Simulation summary

- beta-trisilicon tetranitride (P6₃/m), Ge_{N} center, on the N site with 3 Si neighbours at a mean 1.73 Å, net spin 1 μB at charge 0 and 0 μB at charge -1, in a metastable form at charge -1: DFT-HSE06 (remark: one charge is never the lowest (negative U); such energies were too low in their lab check) Eem^vert (e⁻ capture, initial q = 0) 0.87 eV, optical ionization energy (vertical) for electron detrapping from charge -1 2.32 eV, Eem for hole capture at q = -1 (vertical, if radiative) 3.45 eV, vertical absorption energy for exciting a valence band electron to the defect at charge 0 4.90 eV
- amorphous In-Ga-Zn-O (In:Ga:Zn = 1:3:6), O atom (bonded to 1 Ga and 2 Zn at 1.79 to 1.95 Å), defect-free, quenched sample 2: DFT-r2SCAN (remark: such values missed their lab check; a learned potential made the glass; the sign means little, as η is near 1) ¹⁷O QCC (C_Q) 4.11 MHz, asymmetry parameter of the nuclear quadrupole interaction 0.97